* ordered PtSe0.25S0.75 (I-42m): SG4 (remark: doubtful) hole effective mass (harmonic mean over directions) 0.367 m₀